Within r²SCAN with HSE06 band edges, β-Ga2O3 (100) contacted by RhBi (remark: this method failed its lab check) is found to have an Ec − EF at the interface of 0.62 eV and an EF − Ev at the interface of 3.56 eV.